First-principles data

InGa₃Te₃Se (P3m1, trigonal), biaxially strained by +1.5% in the (0001) plane, cell otherwise fixed
functional: HLE17
computed lowest direct bandgap: 0.688 eV

CsRbThSnS4 (P2/m)
functional: HSE06
formation enthalpy: -1.47 eV per atom